We ran HSE06 on an O vacancy near the interface of amorphous SiO2 on amorphous InGaZnO4 (1.3 Å into the amorphous InGaZnO4 from interface 1, at a site bonded to 1 Ga + 2 In) (remark: one site in one model; shallow levels aren't counted; a lower structure may be missing) and found that its stable charge state across the a-InGaZnO4 band gap is 2 e.
When tin on the gallium site near the interface of a-Al2O3 on a-InGaZnO4 (a-InGaZnO4 side of interface 1, d = 6.9 Å) is calculated with r2SCAN (remark: one site in one model; shallow levels aren't counted), the stable charge state across the a-InGaZnO4 band gap is 1 e.
We ran HISS on V_O defect in the interface region of a-HfO2 on a-InGaZnO4 (z = 3.1 Å into a-HfO2 (z = 0 at interface 1), bonding neighbors: 3 Hf) (remark: one site in one model; shallow levels aren't counted; a nearby site is lower; a lower state of another sort isn't counted; a lower structure may be missing) and found that its stable charge state across the a-InGaZnO4 band gap is 2 e.